Computed values

At the PBEsol on HSE06 geometries level, Zn on the Ga site in ZnGaInO4 (No. 10) (Ga and Zn ordered in rows, charge +1, spin 1, about Cs symmetry, nucleus: In with 6 O at 2.15 to 2.23 Å, 4.66 Å from the atom with the most spin) shows an e²Qq/h of ¹¹⁵In of 175 MHz and a ∫(ρ↑ − ρ↓) dV over the atom's Voronoi cell of 0.000 electrons.